First-principles data

Crystal & Space group & Theory & Result \\
\hline
tetragonal Ag2Li2S4Ti & I-42m & PET-OMAD-S+D3(BJ) (machine-learned potential) & elastic constant C44 14.76 GPa; Poisson's ratio (Hill average) 0.284; longitudinal speed of sound in a polycrystal 3.914 km/s; transverse speed of sound in a polycrystal 2.151 km/s; elastic Debye temperature 269.0 K \\
Cs2MnCl5Br & I4mm & PBEsol & elastic constant C44 7.30 GPa; largest spin moment on one atom 2.804 μB; Poisson's ratio (Hill average) 0.266; longitudinal speed of sound in a polycrystal 2.354 km/s; transverse speed of sound in a polycrystal 1.329 km/s; elastic Debye temperature 142.5 K \\
tetragonal MgPd3Ti2 & P4/mmm & PET-OMat-S (machine-learned potential) & elastic constant C44 65.03 GPa; Poisson's ratio (Hill average) 0.345; longitudinal speed of sound in a polycrystal 4.798 km/s; transverse speed of sound in a polycrystal 2.332 km/s; elastic Debye temperature 310.4 K \\
rhombohedral Au2Ti3W3 & R32 & PET-MAD-S 1.6 (machine-learned potential) & elastic constant C44 101.4 GPa; Poisson's ratio (Hill average) 0.298; longitudinal speed of sound in a polycrystal 4.760 km/s; transverse speed of sound in a polycrystal 2.551 km/s; elastic Debye temperature 335.9 K \\
tetragonal Al3In2P5 & I-4m2 & PET-MAD-S 1.6 (machine-learned potential) & elastic constant C44 52.48 GPa; Poisson's ratio (Hill average) 0.270; Vickers hardness (empirical estimate) 6.045 GPa; longitudinal speed of sound in a polycrystal 6.078 km/s; transverse speed of sound in a polycrystal 3.413 km/s; elastic Debye temperature 400.6 K \\
Ba3TiZr2O9 & P-3m1 & MACE-MPA-0 (machine-learned potential) & elastic constant C44 88.55 GPa; Poisson's ratio (Hill average) 0.261; longitudinal speed of sound in a polycrystal 6.717 km/s; transverse speed of sound in a polycrystal 3.822 km/s; elastic Debye temperature 517.4 K \\
rhombohedral InO2V & R-3m & MACE-MPA-0 (machine-learned potential) & elastic constant C44 38.99 GPa; Poisson's ratio (Hill average) 0.309; longitudinal speed of sound in a polycrystal 5.698 km/s; transverse speed of sound in a polycrystal 2.997 km/s; elastic Debye temperature 416.7 K \\
rhombohedral PtSi2Zr & R-3m & PET-OMat-S (machine-learned potential) & elastic constant C44 60.05 GPa; Poisson's ratio (Hill average) 0.338; longitudinal speed of sound in a polycrystal 5.010 km/s; transverse speed of sound in a polycrystal 2.481 km/s; elastic Debye temperature 324.4 K \\
rhombohedral Cd2Hg2MgSe5 & R3m & PET-OMat-S (machine-learned potential) & elastic constant C44 12.85 GPa; Poisson's ratio (Hill average) 0.346; longitudinal speed of sound in a polycrystal 3.278 km/s; transverse speed of sound in a polycrystal 1.590 km/s; elastic Debye temperature 171.8 K \\
HfMoS3Te & P3m1 & rVV10 & elastic constant C44 7.43 GPa; Poisson's ratio (Hill average) 0.363 \\
trigonal CdHg5S2Te4 & P3m1 & N12 & elastic constant C44 12.84 GPa; Poisson's ratio (Hill average) 0.341; longitudinal speed of sound in a polycrystal 2.855 km/s; transverse speed of sound in a polycrystal 1.402 km/s; elastic Debye temperature 147.7 K \\
tetragonal AgCdIn2Pt2 & P-4m2 & PET-OMAD-S (machine-learned potential) & elastic constant C44 10.17 GPa; Poisson's ratio (Hill average) 0.449; longitudinal speed of sound in a polycrystal 3.236 km/s; transverse speed of sound in a polycrystal 0.982 km/s; elastic Debye temperature 120.9 K \\